Computed values

When NbO<sub>5</sub>Ta (Pm) (+1.5% uniaxial strain along [001]) is calculated with DFT (PBE), the energy relative to the unstrained structure is 0.443 meV/atom and the uniaxial tensile stress (negative in compression) is 1.047 GPa.
We ran TPSS on In<sub>3</sub>O<sub>6</sub>Sc (R-3) (remark: doubtful) and found that its harmonic mean of the directional hole effective masses is 2.333 m_e.
We ran DFT (PBE) on Pb2ZrTiO6 (R3m) and found that its average volume per atom is 13.8 Å³/atom.
When BiCoNaO<sub>4</sub> (P4<sub>3</sub>22) is calculated with PBE+U, the largest local magnetic moment (spin contribution) is 2.690 μ_B.